Cl/Ge(001)-(2×1), reaction Si2H6(g) + Cl* → SiH3* + SiH3Cl(g) (exchange with a surface group; the two bonds swap partners) at a surface Sn atom next to Ge, surface supercell of 2.56 nm² by transition-state theory on RPBE//r²SCAN+rVV10 (remark: not checked against measurements) => log10 of the reaction rate per free site in s⁻¹ from the gas at 1 Torr and 300 °C -22.8, log10 of the reaction rate per free site in s⁻¹ from the gas at 1 Torr and 400 °C -19.2, log10 of the reaction rate per free site in s⁻¹ from the gas at 1 Torr and 500 °C -16.4
(101) surface of α-cristobalite SiO$_2$ with 4.9 Q³ silanols per nm², reaction O-WF5* + H2S → O-WF4(SH)* + HF (co-reactant's ligand exchange; following O-H* + WF6 → O-WF5* + HF; the grafted W is bonded to one O of the surface), simulation cell of area 1.63 nm² by transition-state theory on rev-vdW-DF2//r²SCAN+rVV10 (remark: r2SCAN+rVV10 missed its lab check on barriers; a higher saddle may lie on the way) => log10 of the reaction rate per free site (s⁻¹) from the gas phase at 1 Torr and 100 °C -8.7, log10 of the reaction rate per free site (s⁻¹) from the gas phase at 1 Torr and 200 °C -6.9, log10 of the reaction rate per free site (s⁻¹) from the gas phase at 1 Torr and 300 °C -5.8, log10 of the reaction rate per free site (s⁻¹) from the gas phase at 1 Torr and 400 °C -5.0, log10 of the rate constant (s⁻¹) for reaction from the adsorbed state at 100 °C -3.6, log10 of the rate constant (s⁻¹) for reaction from the adsorbed state at 200 °C -0.9
unpassivated GaSb(110) surface, etch step NF3(g) → F (on 1 Ga) + NF2 (on 1 Sb) (NF3 breaking its N-F bond), in-plane cell area of 1.58 nm² by transition-state theory on rev-vdW-DF2//r²SCAN+rVV10 (remark: not checked against measurements) => log10 of the reaction rate per free site in s⁻¹ from the gas phase at 1 Torr and 25 °C 3.6, log10 of the reaction rate per free site in s⁻¹ from the gas phase at 1 Torr and 250 °C 3.2, log10 of the reaction rate per free site in s⁻¹ from the gas phase at 1 Torr and 600 °C 3.2
unpassivated InAs(110) surface, etch step PF3(g) → F (on 1 In) + PF2 (on 1 As) (PF3 breaking its P-F bond), in-plane cell area of 1.57 nm² by transition-state theory on RPBE//r²SCAN+rVV10 (remark: not checked against measurements; the saddle may be that of another motion) => log10 of the reaction rate per free site in s⁻¹ from the gas phase at 1 Torr and 25 °C -13.6, log10 of the reaction rate per free site in s⁻¹ from the gas phase at 1 Torr and 250 °C -7.2, log10 of the reaction rate per free site in s⁻¹ from the gas phase at 1 Torr and 600 °C -3.5
mono-Br-terminated Ge(111), one Br per top-layer Ge, etch step Cl2(g) → Cl (on a further Br) + Cl (on a further Ge), with the surface's Ge-Br parted, which frees BrCl (the first reaction of Cl2 near the Ge-Ge back bond of (*Ge)3GeBr), cell area 1.25 nm² by transition-state theory on r²SCAN+rVV10 (remark: this method missed its lab check on barriers; another bond may react more easily) => log10 of the reaction rate per free site (s⁻¹) from the gas at 1 Torr and 25 °C -31.9, log10 of the reaction rate per free site (s⁻¹) from the gas at 1 Torr and 250 °C -17.0, log10 of the reaction rate per free site (s⁻¹) from the gas at 1 Torr and 600 °C -8.9, log10 of the rate constant (s⁻¹) from the adsorbed state at 25 °C -25.2, log10 of the rate constant (s⁻¹) from the adsorbed state at 250 °C -9.2
diamond(100)-(2×1):H, one H per dimer carbon atom, etch step (*C)2(*CH)CH + HF(g) → (*C)2CHF + *CH2 (HF breaking the C-C dimer bond), in-plane cell area of 1.01 nm² by transition-state theory on HSE06-D3(BJ)//r²SCAN+rVV10 with a CCSD(T) cluster correction (remark: r2SCAN+rVV10 missed its lab check on barriers) => log10 of the reaction rate per free site in s⁻¹ from the gas phase at 1 Torr and 25 °C -49.6, log10 of the reaction rate per free site in s⁻¹ from the gas phase at 1 Torr and 250 °C -26.8, log10 of the reaction rate per free site in s⁻¹ from the gas phase at 1 Torr and 600 °C -14.5, log10 of the rate constant in s⁻¹ for reaction from the adsorbed state at 25 °C -42.8
NH$_2$/NH-terminated β-Si$_3$N$_4$(0001) (6.0 and 6.0 nm⁻², respectively), reaction N-Zr(NH2)2(NMe2)* + NH3 → N-Zr(NH2)3* + HNMe2 (co-reactant's ligand exchange; following N-H* + Zr(NMe2)4 → N-Zr(NMe2)3* + HNMe2 and then N-Zr(NMe2)3* + NH3 → N-Zr(NH2)(NMe2)2* + HNMe2 and then N-Zr(NH2)(NMe2)2* + NH3 → N-Zr(NH2)2(NMe2)* + HNMe2; the grafted Zr is bonded to one N, one NH and one NH2 of the surface), simulation cell of area 1.50 nm² by transition-state theory on HSE06-D3(BJ)//r²SCAN+rVV10 with a ωB97M-V cluster correction (remark: r2SCAN+rVV10 missed its lab check on barriers) => log10 of the reaction rate per free site (s⁻¹) from the gas phase at 1 Torr and 100 °C -1.0, log10 of the reaction rate per free site (s⁻¹) from the gas phase at 1 Torr and 200 °C -0.4, log10 of the reaction rate per free site (s⁻¹) from the gas phase at 1 Torr and 300 °C 0.0, log10 of the reaction rate per free site (s⁻¹) from the gas phase at 1 Torr and 400 °C 0.3, log10 of the rate constant (s⁻¹) for reaction from the adsorbed state at 100 °C 1.8, log10 of the rate constant (s⁻¹) for reaction from the adsorbed state at 200 °C 4.1
TiN(111), with a full layer of NH in the places of the next N, reaction N-TiBr3* + NH3 → N-TiBr2(NH2)* + HBr (co-reactant's ligand exchange; following N-H* + TiBr4 → N-TiBr3* + HBr; the grafted Ti is bonded to one N and two NH of the surface), surface supercell of 0.93 nm² by transition-state theory on r²SCAN+rVV10 (remark: this method missed its lab check on barriers; a higher saddle may lie on the way; a lower path may exist; the products lie above the transition state) => log10 of the reaction rate per free site in s⁻¹ from the gas at 1 Torr and 100 °C -10.1, log10 of the reaction rate per free site in s⁻¹ from the gas at 1 Torr and 200 °C -7.4, log10 of the reaction rate per free site in s⁻¹ from the gas at 1 Torr and 300 °C -5.6, log10 of the reaction rate per free site in s⁻¹ from the gas at 1 Torr and 400 °C -4.3, log10 of the rate constant in s⁻¹ from the adsorbed state at 100 °C -8.8, log10 of the rate constant in s⁻¹ from the adsorbed state at 200 °C -4.4